Calculated properties

Compound	Space group	System	Theory	Result
Ir3S2	R32, no. 155	-	HSE06 hybrid DFT	DOS within ~0.4 eV of EF 0.459 states/eV per atom
ordered W0.75Mo0.25Ge0.5Si1.5	C2/m, no. 12	-	revTPSS	DOS within ~0.4 eV of EF 0.144 states/eV per atom
ordered Zr0.5Ti0.5O2	I4_1md, no. 109	-	r2SCAN+rVV10	average volume per atom 12 Å³/atom
Ir3Ge	I4/mcm	(101) surface, 8.8 Å film	HSE06 hybrid DFT	DOS within ~0.2 eV of EF 0.445 states/eV per atom